According to optB88-vdW//r²SCAN+rVV10, the reaction benzaldehyde → C7H5O* + H* (by C-H scission, with the H going to the surface's N) on clean TiN(100) (1.16 nm² surface unit cell) (remark: r2SCAN+rVV10 missed its lab check on barriers) has a reaction barrier from the adsorbed state of 2.04 eV and an E_TS relative to the separated reactants of -0.01 eV.
At the HSE06-D3(BJ)//r²SCAN+rVV10 level, the reaction H* + H* → H2(g) (recombinative desorption) at the two atoms of one dimer (Si-H and Si-H) on otherwise clean silicon (001) surface with 2×1 periodicity and a single carbon atom immediately below the reaction site (surface cell area 2.36 nm²) (remark: r2SCAN+rVV10 missed its lab check on barriers; a lower path may exist) shows a forward reaction barrier, E_a,fwd of 2.60 eV and a ΔE‡_rev (adsorbed products) of 0.42 eV.
According to r²SCAN+rVV10, the reaction O-Mo(NtBu)2(NMe2)* + H2S → O-Mo(NtBu)2(SH)* + HNMe2 (co-reactant's ligand exchange; following O-H* + Mo(NtBu)2(NMe2)2 → O-Mo(NtBu)2(NMe2)* + HNMe2; the grafted Mo is bonded to one O of the surface) on hydroxylated α-cristobalite SiO2(101) with 4.9 single silanols per nm² (surface cell area 1.63 nm²) (remark: this method missed its lab check on barriers) has an E_a from an intermediate of 0.56 eV, an E_TS relative to separated reactants of -0.14 eV, a reverse activation energy from an intermediate of 0.74 eV and an overall energy barrier including desorption (largest rise from any state to a later one) of 0.92 eV.
At the r²SCAN+rVV10 level, the etch step HBr(g) → Br (on 1 Hf) + H (on 1 O) (HBr splitting its H-Br bond, starting over Hf and O) on aminated monoclinic HfO2(001), with 3.8 bridging NH2 and 3.8 bridging OH per nm² (1.06 nm² cell) (remark: not checked against measurements; no saddle was found; the surface is metastable, as it has a lower form) shows an E_TS − E_IS of 0.00 eV.